compound, system, theory, remark, total electron-impact ionization cross section Q_ion(50 eV) [Å²], total electron-impact ionization cross section Q_ion(70 eV) [Å²], total electron-impact ionization cross section Q_ion(100 eV) [Å²], total electron-impact ionization cross section Q_ion(200 eV) [Å²], total electron-impact ionization cross section Q_ion(500 eV) [Å²], total electron-impact ionization cross section Q_ion(1000 eV) [Å²]
gaseous InMe2(NEt2), name: (diethylamido)dimethylindium, binary-encounter-Bethe (BEB) theory on Hartree-Fock orbitals with an ωB97M-V threshold, not checked against measurements, 22.0, 23.4, 22.8, 18.3, 10.9, 6.63
gaseous FeCpMe(CO), name: carbonyl(cyclopentadienyl)(methyl)iron, binary-encounter-Bethe (BEB) theory on Hartree-Fock orbitals with an ωB97M-V threshold, not checked against measurements; Hartree-Fock's electronic state may differ from DFT's, 17.2, 18.6, 18.6, 15.4, 9.47, 5.86
gaseous InMe(NEtMe), name: (ethylmethylamido)(methyl)indium, binary-encounter-Bethe (BEB) theory on Hartree-Fock orbitals with an ωB97M-V threshold, not checked against measurements, 16.8, 17.8, 17.3, 13.9, 8.27, 5.06
gaseous AlMeBr, name: bromo(methyl)aluminium, binary-encounter-Bethe (BEB) theory on Hartree-Fock orbitals with an ωB97M-V threshold, not checked against measurements, 10.4, 10.4, 9.63, 7.14, 3.98, 2.36
gaseous HfCp2, name: bis(cyclopentadienyl)hafnium, binary-encounter-Bethe (BEB) theory on Hartree-Fock orbitals with an ωB97M-V threshold, not checked against measurements; Hartree-Fock's electronic state may differ from DFT's; a ground state's spin is unsure, 26.6, 27.5, 26.3, 20.5, 11.9, 7.17
gaseous RhCp(CO)(PF3), name: carbonyl(cyclopentadienyl)(trifluorophosphine)rhodium, binary-encounter-Bethe (BEB) theory on Hartree-Fock orbitals with an ωB97M-V threshold, not checked against measurements; Hartree-Fock's electronic state may differ from DFT's, 19.8, 21.9, 22.2, 18.8, 11.7, 7.25
gaseous HfF2(OH), name: difluoro(hydroxo)hafnium, binary-encounter-Bethe (BEB) theory on Hartree-Fock orbitals with an ωB97M-V threshold, not checked against measurements; Hartree-Fock's electronic state may differ from DFT's, 6.30, 7.13, 7.40, 6.53, 4.19, 2.64
gaseous Mo(CO)4(NH3), name: amminetetracarbonylmolybdenum, binary-encounter-Bethe (BEB) theory on Hartree-Fock orbitals with an ωB97M-V threshold, not checked against measurements; Hartree-Fock's electronic state may differ from DFT's, 17.8, 19.4, 19.4, 16.2, 9.91, 6.12
gaseous Ru(NMe2), name: (dimethylamido)ruthenium, binary-encounter-Bethe (BEB) theory on Hartree-Fock orbitals with an ωB97M-V threshold, not checked against measurements; its ionization threshold is unsure; Hartree-Fock's electronic state may differ from DFT's, 14.3, 14.9, 14.5, 11.5, 6.83, 4.15
gaseous SrH2, name: strontium dihydride, binary-encounter-Bethe (BEB) theory on Hartree-Fock orbitals with an ωB97M-V threshold, not checked against measurements, 6.69, 6.07, 5.20, 3.47, 1.79, 1.03
gaseous Hf(OEt)3, name: triethoxohafnium, binary-encounter-Bethe (BEB) theory on Hartree-Fock orbitals with an ωB97M-V threshold, not checked against measurements; Hartree-Fock's electronic state may differ from DFT's, 22.8, 24.6, 24.4, 19.8, 11.9, 7.25
gaseous SnH3(NiPr2), name: (diisopropylamido)trihydridotin, binary-encounter-Bethe (BEB) theory on Hartree-Fock orbitals with an ωB97M-V threshold, not checked against measurements, 21.8, 23.0, 22.2, 17.4, 10.1, 6.07
gaseous HfMe(NMe2)2, name: bis(dimethylamido)(methyl)hafnium, binary-encounter-Bethe (BEB) theory on Hartree-Fock orbitals with an ωB97M-V threshold, not checked against measurements; Hartree-Fock's electronic state may differ from DFT's, 22.4, 23.6, 22.8, 18.0, 10.5, 6.37
gaseous Nb(OH)3, name: trihydroxoniobium, binary-encounter-Bethe (BEB) theory on Hartree-Fock orbitals with an ωB97M-V threshold, not checked against measurements; Hartree-Fock's electronic state may differ from DFT's; a ground state's spin is unsure, 9.83, 10.6, 10.5, 8.76, 5.36, 3.30
gaseous Sb(NH2), name: amidoantimony, binary-encounter-Bethe (BEB) theory on Hartree-Fock orbitals with an ωB97M-V threshold, not checked against measurements; a ground state's spin is unsure, 7.50, 7.46, 6.92, 5.15, 2.88, 1.71
gaseous TiCp2Cl, name: chlorobis(cyclopentadienyl)titanium, binary-encounter-Bethe (BEB) theory on Hartree-Fock orbitals with an ωB97M-V threshold, not checked against measurements; Hartree-Fock's electronic state may differ from DFT's, 26.6, 28.0, 27.2, 21.5, 12.6, 7.65
gaseous P(OMe)2, name: dimethoxophosphorus, binary-encounter-Bethe (BEB) theory on Hartree-Fock orbitals with an ωB97M-V threshold, not checked against measurements, 10.4, 11.3, 11.2, 9.17, 5.50, 3.36
gaseous FeCpCl(CO), name: carbonylchloro(cyclopentadienyl)iron, binary-encounter-Bethe (BEB) theory on Hartree-Fock orbitals with an ωB97M-V threshold, not checked against measurements; Hartree-Fock's electronic state may differ from DFT's; a ground state's spin is unsure, 16.9, 18.3, 18.3, 15.1, 9.23, 5.70
gaseous Mo(CO)2, name: dicarbonylmolybdenum, binary-encounter-Bethe (BEB) theory on Hartree-Fock orbitals with an ωB97M-V threshold, not checked against measurements; Hartree-Fock's electronic state may differ from DFT's; a ground state's spin is unsure, 10.8, 11.5, 11.4, 9.35, 5.67, 3.48
gaseous BCl(NEtMe), name: chloro(ethylmethylamido)boron, binary-encounter-Bethe (BEB) theory on Hartree-Fock orbitals with an ωB97M-V threshold, not checked against measurements, 13.9, 14.8, 14.4, 11.4, 6.65, 4.02
gaseous SnMe(OMe)2, name: dimethoxo(methyl)tin, binary-encounter-Bethe (BEB) theory on Hartree-Fock orbitals with an ωB97M-V threshold, not checked against measurements, 14.0, 15.0, 14.8, 11.9, 7.06, 4.30
gaseous GaMe(iBu), name: isobutyl(methyl)gallium, binary-encounter-Bethe (BEB) theory on Hartree-Fock orbitals with an ωB97M-V threshold, not checked against measurements, 16.3, 17.2, 16.6, 13.2, 7.84, 4.82
gaseous Ga(NEt2), name: (diethylamido)gallium, binary-encounter-Bethe (BEB) theory on Hartree-Fock orbitals with an ωB97M-V threshold, not checked against measurements, 15.5, 16.3, 15.9, 12.7, 7.58, 4.68
gaseous AlH(OH2), name: aquahydridoaluminium, binary-encounter-Bethe (BEB) theory on Hartree-Fock orbitals with an ωB97M-V threshold, not checked against measurements; a structure keeps a stray imaginary mode, 7.38, 7.13, 6.49, 4.76, 2.67, 1.59
gaseous Ta(OMe)4, name: tetramethoxotantalum, binary-encounter-Bethe (BEB) theory on Hartree-Fock orbitals with an ωB97M-V threshold, not checked against measurements; Hartree-Fock's electronic state may differ from DFT's, 19.2, 21.0, 21.1, 17.5, 10.6, 6.54
gaseous AlHMe, name: hydrido(methyl)aluminium, binary-encounter-Bethe (BEB) theory on Hartree-Fock orbitals with an ωB97M-V threshold, not checked against measurements, 7.21, 7.15, 6.59, 4.85, 2.69, 1.59
gaseous WI, name: tungsten monoiodide, binary-encounter-Bethe (BEB) theory on Hartree-Fock orbitals with an ωB97M-V threshold, not checked against measurements; its ionization threshold is unsure; Hartree-Fock's electronic state may differ from DFT's, 12.0, 11.8, 10.8, 7.96, 4.44, 2.64
gaseous Y(EtCp)2, name: bis(ethylcyclopentadienyl)yttrium, binary-encounter-Bethe (BEB) theory on Hartree-Fock orbitals with an ωB97M-V threshold, not checked against measurements; Hartree-Fock's electronic state may differ from DFT's, 35.3, 36.7, 35.4, 27.7, 16.1, 9.72
gaseous SiEt3, name: triethylsilicon, binary-encounter-Bethe (BEB) theory on Hartree-Fock orbitals with an ωB97M-V threshold, not checked against measurements, 19.3, 20.2, 19.4, 15.1, 8.70, 5.23
gaseous PdCp, name: (cyclopentadienyl)palladium, binary-encounter-Bethe (BEB) theory on Hartree-Fock orbitals with an ωB97M-V threshold, not checked against measurements; Hartree-Fock's electronic state may differ from DFT's; a structure keeps a stray imaginary mode, 16.3, 17.1, 16.7, 13.4, 8.02, 4.89
gaseous Ta(NtBu)(NMe2)3, name: (tert-butylimido)tris(dimethylamido)tantalum, binary-encounter-Bethe (BEB) theory on Hartree-Fock orbitals with an ωB97M-V threshold, not checked against measurements; Hartree-Fock's electronic state may differ from DFT's, 37.5, 40.1, 39.2, 31.3, 18.4, 11.2
gaseous SnH2(NCMe), name: (acetonitrile)dihydridotin, binary-encounter-Bethe (BEB) theory on Hartree-Fock orbitals with an ωB97M-V threshold, not checked against measurements, 11.5, 11.6, 10.8, 8.13, 4.61, 2.76